At the DFT (r2SCAN) level, a neutral Ge vacancy in NaAlGe (P4/nmm) (24-atom cell) shows a density of states within about 0.4 eV of the Fermi level of 0.171 states/eV per atom.
According to rev-vdW-DF2, Br_Se in trigonal PtSeTe (P3m1) (1 in 9) (remark: doubtful: it includes the strain energy of another functional's geometry) has a substitution energy of 0.1 eV.